HSE predicts that ScTiNi4AlGa (Imm2) (remark: doubtful: it includes the strain energy of another functional's geometry) has a mixing enthalpy with respect to P-6m2 ScTiNi4Al2 and P-6m2 ScTiNi4Ga2 of -1.502 meV atom⁻¹.